{"compound": "HfTiGe2", "space_group": "Cmmm", "system": "on the lattice of HfTiSi2", "method": "optB86b-vdW", "density of states N(E) averaged over approximately EF ± 0.2 eV [states/eV per atom]": 0.454}